Q: What does rev-vdW-DF2 give for C16H10HgN4S4 [No. 5] (at 1 GPa)?
A: The calculated smallest valence-to-conduction band gap at the same k-point is 2.328 eV.

Q: What does HSE06+D3(BJ) give for Hf3PtS8 [P-3m1]?
A: The calculated smallest valence-to-conduction band gap at the same k-point is 2.244 eV.

Q: What does hybrid DFT (HSE06) give for Cd3SnSTe3 [No. 156]?
A: The calculated smallest valence-to-conduction band gap at the same k-point is 1.781 eV.

Q: What does B3LYP give for CdSnMg2Se4 [No. 12] (-1.5% biaxial strain in the (010) plane)?
A: The calculated smallest valence-to-conduction band gap at the same k-point is 2.539 eV.

Q: What does rSCAN give for Nb2KCsO6 [No. 38]?
A: The calculated smallest valence-to-conduction band gap at the same k-point is 3.949 eV.

Task: estimate the DFT (r2SCAN) result for Ca2ZrS2Se2 [I4/mmm].
Answer: calculated smallest valence-to-conduction band gap at the same k-point 0.498 eV

Task: estimate the WC result for NaSeO4 [No. 2] (on the lattice of NaSO4).
Answer: calculated smallest valence-to-conduction band gap at the same k-point 3.462 eV

Q: What does hybrid DFT (HSE06) give for Cd4SSe2Te [No. 115]?
A: The calculated smallest valence-to-conduction band gap at the same k-point is 1.353 eV.